formula & space group & theory & single-crystal elastic constant C44 [GPa] & Poisson's ratio (Voigt–Reuss–Hill average) \\
\hline
BaGa2Se4 & I4/m & MACE-MPA-0 (machine-learned potential) & 2.01 & 0.349 \\